trigonal TaWMo3As5 (tantalum tungsten molybdenum arsenide) (P3m1), in the unit cell of TaWMo3P5
functional: MS2
D(E) averaged from about 0.2 eV below to about 0.2 eV above EF: 0.372 states/eV per atom

L12 Cu3Au (Pm-3m)
functional: PBE
D(E) averaged from about 0.2 eV below to about 0.2 eV above EF: 0.313 states/eV per atom
direction-averaged Drude plasma frequency: 7.282 eV
bulk resistivity × MFP, directional mean: 9.481 10⁻¹⁶ Ω m²